r²SCAN run on LuRhSn [P-62m, No. 189] finished: spectral position of the reflectivity minimum = 650 nm, R at the reflectance dip = 41 %
r²SCAN+rVV10 run on C4H20MnN4Te2 [C2/c] finished: average N Bader charge = -1.17 e, average H Bader charge = 0.17 e, average Mn Bader charge = 1.33 e, average C Bader charge = 0.31 e, average Te Bader charge = -0.60 e
r²SCAN+rVV10 shifted to the HSE06 gap run on InLaSe2 [Amm2, No. 38] finished: calculated blueshift of the absorption onset from the bandgap = 0.47 eV, direct absorption edge (α = 10 μm⁻¹) = 1.28 eV, α_dir(589 nm) = 50 per μm, limiting efficiency of a 0.5-micrometre-thick solar cell based on the direct absorption spectrum = 4.4 %
r²SCAN run on V4W5Mo4 [C2/m] finished: closest V–V contact distance = 2.63 Å, nearest-neighbour V–Mo distance = 2.65 Å, nearest-neighbour W–Mo distance = 2.65 Å, nearest-neighbour V–W distance = 2.66 Å